Crystal  Space group  System  Theory  Remark  Result
InGaZnO<sub>4</sub>  P2/m, No. 10  N substitutional on O paired with a Si substitutional on Ga (NO–SiGa), ordered rows of Ga and Zn, defect charge +1, C1 point symmetry  RPBE at r2SCAN's lattice  -  average distance between the defect Si atom and 3 neighboring O atoms 1.693 Å; N-Si bond distance at the defect site 1.758 Å
bare Mo(110)  -  reaction [C4H9S]* + MoCp2H2 → H* + [C4H9S]MoH(C5H5)2 (MoCp2H2 = bis(cyclopentadienyl)dihydridomolybdenum) at a full inhibitor layer of butanethiol (bound by BuSH → C4H9S* + ½ H2; 5.9 per nm²), 1.54 nm² cell, gas at 10 Pa  transition-state theory on rev-vdW-DF2//r2SCAN+rVV10  not checked against measurements; a higher saddle may lie on the way; from a constrained structure, not a true saddle; other bonds change too; the top may be a constrained point on the way into the layer; with estimated vibrations  log10 of the surface reaction rate constant relative to the adsorbed state, k in s⁻¹, T = 250 °C -37.8
a shorted capacitor of tetragonal (P4mm) BaTiO3 (001) between IrO2-ended SrIrO3(001) electrodes  -  17 cation planes thick, ending in BaO, cubic perovskite SrIrO3 strained to fit the film, abrupt single-domain model  RPBE on r2SCAN+rVV10 geometries  not checked against measurements; a band edge is near the Fermi level in r2SCAN+rVV10, so carriers may spill into the film  out-of-plane E-field in the film (negative if depolarizing) -2.3 MV/cm
gaseous [MgI2]2  -  -  PBE0-D3(BJ)  -  shortest centre–ligand Mg–I bond length 2.540 Å; d<sub>max</sub>(Mg-I), center to ligand 2.723 Å; IAO net atomic charge on the central magnesium atom 1.40 e; net Bader charge on the Mg center 1.62 e; r(M···M) between the two central atoms 3.519 Å
gas-phase reaction MoCpEt(CO)3 → MoEt(CO)3 + Cp  -  -  a collision-limit estimate on ωB97M-V//PBE0-D3(BJ)  not checked against measurements  log10 k<sub>∞</sub> (s⁻¹), upper bound, 200 °C -21.8; log10 k<sub>∞</sub> (s⁻¹), upper bound, 300 °C -14.3; log10 k<sub>∞</sub> (s⁻¹), upper bound, 400 °C -9.1
the gas-phase ion-pair formation e⁻ + AlH2(NEtMe) → AlH(NEtMe)⁺ + H⁻ + e⁻  -  -  CCSD(T)//ωB97X-D3(BJ)  not checked against measurements  thermochemical threshold at 0 K 9.19 eV
Ge(100)-(2×1) with two H per dimer, one on each dimer atom  -  reaction Ge-H* + Ge2H6 → Ge-GeH2(GeH3)* + H2, A = 1.28 nm², P = 10 Pa  transition-state theory on r2SCAN+rVV10  this method missed its lab check on sticking probabilities; a lower path may exist  log10 of the net rate per site in s⁻¹ at 150 °C, ignoring competing reactions -16.5; log10 of the net rate per site in s⁻¹ at 250 °C, ignoring competing reactions -13.2; log10 of the net rate per site in s⁻¹ at 350 °C, ignoring competing reactions -11.0; log10 of the net rate per site in s⁻¹ at 450 °C, ignoring competing reactions -9.4
monoclinic HfO<sub>2</sub>  -  vacant O site paired with H in an interstitial position (Va<sub>O</sub>–H<sub>i</sub>), minimum-energy configuration at every charge state  HSE06 hybrid DFT  not checked against measurements  defect relaxation volume in charge state -1 at E<sub>F</sub> = E<sub>VBM</sub> 0.6 Å³; relaxation volume at charge -1, Fermi level at the bottom of the conduction band 0.5 Å³; rate of change of the formation energy with equibiaxial tensile strain in (001), charge -1, Fermi level at the top of the valence band -65 meV/%; strain coefficient of the formation energy for uniaxial stress along [100], tension positive, charge state q = -1, E<sub>F</sub> = VBM -69 meV/%
non-crystalline In–Ga–Zn oxide with [In]:[Ga]:[Zn] = 1:1:2  -  O atom (bonded to 1 In, 1 Ga and 2 Zn; 2.96 Å from the defect) at interstitial H (charge +1; as a hydroxyl; nearest metals In at 2.5 Å, Zn at 2.5 Å, In at 2.7 Å, In at 2.7 Å and Zn at 2.7 Å)  HSE06 on r2SCAN geometries  such values missed their lab check; a learned potential made the glass  C_Q (e²qQ/h) of ¹⁷O -2.46 MHz
an O vacancy in amorphous In-Ga-Zn oxide (In:Ga:Zn = 4:1:1)  -  174-atom sample no. 6, Fermi level at the conduction band minimum, against ½O2  r2SCAN meta-GGA  a learned potential made the glass; not checked against measurements  formation plus migration energy for long-range diffusion, from the lowest-energy site, charge state +2 2.33 eV
non-crystalline In–Ga–Zn oxide with [In]:[Ga]:[Zn] = 5:1:6  -  O atom (bonded to 2 In and 1 Zn; 2.91 Å from the defect) at an O vacancy (charge 0; the missing O was bonded to 2 In and 2 Zn; nearest metals Zn at 2.1 Å, In at 2.3 Å, Zn at 2.3 Å, In at 2.5 Å and Zn at 2.9 Å)  HSE06 on r2SCAN geometries  such values missed their lab check; a learned potential made the glass; it may ionize in a larger cell  C_Q (e²qQ/h) of ¹⁷O 3.75 MHz
bare wz-ZnO(10-10)  -  reaction Zn* + SiCl4(g) → [1 Si in Zn's place, with 2 Cl adsorbed]* + ZnCl2(g) at a top Zn atom (originally bonded to 3 O), in-plane supercell area: 1.34 nm2  HSE06-D3(BJ)//r2SCAN+rVV10  not checked against measurements  ΔE<sub>conv</sub> -3.20 eV
intermediate structure along the reaction coordinate for gas-phase BCl<sub>3</sub> addition to MoOCl<sub>4</sub> yielding Mo(BCl<sub>2</sub>O)Cl<sub>5</sub>  -  2S+1 = 1, both reactant-side and product-side bonds present  PBE0-D3(BJ)//ωB97X-D3(BJ)  not checked against measurements  relative enthalpy ΔH at 298 K (isolated reactants taken as zero) 24.9 kJ/mol
I2 stacking fault on (0001) in a random wurtzite Ga0.5In0.5N alloy  -  in the absence of segregation  HSE06 on r2SCAN geometries  the same calculation in r2SCAN missed its lab check; probably too high, by a chance of its cells  stacking fault energy 94.4 mJ/m²
an O vacancy with added NH near the interface of amorphous Al2O3 on amorphous InGaZnO4  -  2.4 Å into the amorphous InGaZnO4 from interface 1  HISS  one site in one model; the same calculation in HSE06 missed its lab check  +2/0 trap level above the valence band edge of amorphous InGaZnO<sub>4</sub> 1.58 eV
the gas-phase dissociative ionization e⁻ + [AlBr3]2 → AlBr3⁺ + AlBr3 + 2 e⁻  -  -  r2SCAN-D4//ωB97X-D3(BJ)  not checked against measurements  thermochemical threshold at 0 K 11.44 eV
gaseous InMe3(PMe3)  -  name: trimethyl(trimethylphosphine)indium  ωB97M-V without VV10//ωB97X-D3(BJ)  -  permanent dipole moment 5.15 D
amorphous Ga-Zn-O with Ga:Zn = 1:2  -  H atom (of a hydroxyl; nearest O at 0.967 and 2.49 Å; its O has Zn at 1.89 Å (which has 4 O), Zn at 2.13 Å (6 O)) at interstitial H (charge -1; as a hydroxyl; nearest metals Ga at 2.3 Å, Zn at 2.3 Å, Zn at 2.4 Å, Zn at 2.6 Å and Zn at 2.7 Å)  HSE06 on r2SCAN geometries  such values missed their lab check, which had only other elements; a learned potential made the glass; metals trap two of the electrons, and in HSE06 such forms are almost never as stable as charge +1; includes a lasting rearrangement of the glass  electric quadrupole coupling constant C_Q of the ²H nucleus 0.297 MHz; asymmetry parameter of the nuclear quadrupole interaction 0.04
beta-Ga2O3  C2/m  S migration by the interstitial mechanism, path: the lowest for long-range travel along one line, charge +2  DFT (PBEsol)  a rival form or path lies close; not checked against measurements  lowest principal component of the activation elastic dipole tensor, transition state minus the orientation average of the ground state (positive if the crystal expands) -12.4 eV; middle eigenvalue of ΔP = P<sub>saddle</sub> − ⟨P<sub>ground</sub> state⟩, with ⟨ ⟩ the average over orientations (positive for lattice expansion) -0.9 eV; maximum eigenvalue of the elastic dipole difference P<sub>saddle</sub> − ⟨P<sub>gs</sub>⟩, with ⟨ ⟩ the average over orientations (positive = expansive) 3.1 eV
tetragonal PbTiO<sub>3</sub>  -  Zr substitutional on Pb (ZrPb)  r2SCAN with HSE06 band edges  -  ZPL energy for hole capture by the +1 charge state 2.80 eV; reorganisation energy λ for hole capture by a centre of charge +1 0.66 eV; mean energy of the phonons coupled to hole capture by a centre of charge +1 81 meV; lower-bound Huang-Rhys factor for capture of a hole by the defect with charge +1 8.2; classical barrier for nonradiative hole capture in charge state +1 1.74 eV; PL band width W(300 K) for hole capture by the +1 state 0.57 eV
Sb/1H-WSe<sub>2</sub> free-standing monolayer with two adjacent top-face Se monovacancies (one Sb atom)  -  -  rev-vdW-DF2 on r2SCAN+rVV10 geometries  not checked against measurements  energy barrier for penetration through the sheet from above, measured from the landing site 5.63 eV; activation energy for passing through the sheet from below, starting from the landing site 2.47 eV
NH<sub>3</sub> on an isolated monolayer of WS<sub>2</sub>  -  undissociated, 0.72 molecules/nm²  rev-vdW-DF2//r2SCAN+rVV10  not checked against measurements  adsorption energy (negative if bound) -0.16 eV
amorphous Ga-Zn-O with Ga:Zn = 5:1  -  Ga atom (neighbours O at 1.82, 1.83, 1.88 and 2.03 Å; nearest metal Ga at 2.73 Å; 1.92 Å from the defect) at an O vacancy (charge +2; the missing O was bonded to 3 Ga and 1 Zn; nearest metals Ga at 1.9 Å, Zn at 2.4 Å, Ga at 2.4 Å, Ga at 2.5 Å and Ga at 3.2 Å)  HSE06 ΔSCF on r2SCAN geometries  not checked against measurements; a learned potential made the glass; without the cell's charged background, about 0.2 eV higher per unit of positive charge  E<sub>B</sub>(Ga 2p) − ⟨E<sub>B</sub>(Ga 2p, defect-free film)⟩ 1.12 eV
pristine Cu(111)  -  surface Cu atom (bonded to 9 Cu, and to Br of the adsorbate; level with the adsorbate-free surface's top heavy atom; one of 6 alike) beside reacted Br2 (split into 2 × Br (on Cu)), adsorbate coverage of 1.14 per nm²  r2SCAN ΔSCF on r2SCAN+rVV10 geometries  other products may be lower  Fermi-referenced Cu 2p3/2 XPS binding energy calibrated to a single measured peak 932.62 eV; Cu 2p3/2 relative binding energy (substrate line set to zero) -0.19 eV; Cu 2p3/2 BE shift from the substrate line (initial-state part only) -0.30 eV; Cu 2p3/2 final-state shift vs. the substrate line 0.11 eV
Si<sub>3</sub>H<sub>8</sub>* + Br* → SiH<sub>3</sub>SiH<sub>2</sub>SiH<sub>2</sub>* + HBr* on Si-terminated C54-TiSi<sub>2</sub>(111)  -  -  harmonic transition-state theory on RPBE//rev-vdW-DF2  -  log10 of the forward reaction rate per site in s⁻¹ at unit coverages and 200 °C 2.2; log10 of the forward reaction rate per site in s⁻¹ at unit coverages and 300 °C 4.2; log10 of the forward reaction rate per site in s⁻¹ at unit coverages and 400 °C 5.5; log10 of the backward rate constant in site⁻¹ s⁻¹ at 300 °C and unit coverages 9.4
KNb<sub>4</sub>O<sub>5</sub>F  P4/mmm, No. 123  r2SCAN lattice parameters and atomic positions  LAK + Boltzmann transport with a constant mean free path  the same calculation in r2SCAN missed its lab check; so anisotropic that a polycrystal's value can lie far from the mean  295 K Hall concentration (unsigned, from the mean Hall coefficient) 2.38 ×10²² cm⁻³; Hall mobility μ<sub>H</sub> at 295 K per nanometer of mean free path 0.676 cm² V⁻¹ s⁻¹
single Zn atom on freestanding pristine monolayer 1T-TiS<sub>2</sub>  -  transition state for permeation through the layer  r2SCAN+rVV10  the spin state depends on the k-mesh  local magnetic moment on the Zn atom from Hirshfeld partitioning 0.01 μB; net spin moment 1.84 μB
Al<sub>3</sub>Nb  I4/mmm, No. 139  Nb-rich by 0.2 at.%, D0_22 phase  PBEsol + dilute-defect thermodynamics  the same calculation in r2SCAN missed its lab check on diffusion in compounds; a lower path may exist  Q<sub>eff</sub> for c-axis diffusion via divacancies at 300 °C, E<sub>f</sub> + E<sub>m</sub> 7.76 eV
trivalent Si center back-bonded to two Si atoms and one O atom near the Si(001)/SiO<sub>2</sub> interface  -  1.2 Å into the Si from interface 1, total charge 0, reaction: Si• + NH3 → Si-NH2 + H  HSE06 hybrid DFT  one path at one site in one model; the released atom ends up bonded, not free; an end point may not be fully relaxed; the path dips below its end; not checked against measurements  final-state energy relative to the isolated neutral dangling bond and gas-phase NH<sub>3</sub> -0.07 eV
Zr  P6<sub>3</sub>/mmc, No. 194  Pd substituting for Zr at the I2 intrinsic stacking fault on (0001)  r2SCAN meta-GGA  this method missed its lab check  Δγ per 1% of sites (dilute random solution estimate) -8.9 mJ/m²
Ru  P6<sub>3</sub>/mmc, No. 194  jump of one matrix ruthenium atom into an adjacent vacant ruthenium site, jump vector (0.33, 0.67, 0.5) in fractional coordinates, jump length 2.64 Å  r2SCAN meta-GGA  not checked against measurements  migration energy E<sub>m</sub> 2.37 eV
RuAl  Pm-3m, No. 221  unsupported (111) film with a thickness of 1.81 nm, made, thickness 21 atomic layers, two Al-terminated surfaces, T = 300 K, I ∥ [10-1]  r2SCAN meta-GGA  not checked against measurements  ballistic conductance normalised to width 19.0 G₀/nm; ballistic conductance per unit area 0.816 ×10¹⁵ S/m²; ratio of ballistic conductance per cross-sectional area to that of the bulk 0.599; relative conductivity σ/σ<sub>bulk</sub> (constant-τ approximation, same τ for both) 0.363